Calculated properties

Q: What does LAK give for SnPdY (space group Pnma) (r2SCAN cell and atomic positions, with c > a > b)?
A: The product ρλ of resistivity and mean free path (constant mean free path, along a) is 19.7 ×10⁻¹⁶ Ω m², the product ρλ of resistivity and mean free path (constant mean free path, along b) is 14.2 ×10⁻¹⁶ Ω m², the product ρλ of resistivity and mean free path (constant mean free path, along c) is 25.8 ×10⁻¹⁶ Ω m² and the product ρλ of resistivity and mean free path (constant mean free path, from the conductivity's mean over directions) is 18.8 ×10⁻¹⁶ Ω m².

Task: estimate the ωB97X-D3(BJ) result for gaseous TaO2Cl⁺ (doublet, cation of: chlorodioxotantalum).
Answer: zero-point energy 0.167 eV